Computed values

formula & space group & case & method & ΔE$_f$ [eV] \\
\hline
Nb$_{15}$Ta & No. 65 & neutral Vac$_{\mathrm{Nb}}$ center (site 4 of 7), Nb-rich limit, 32-atom supercell & r2SCAN meta-GGA & 3.01 \\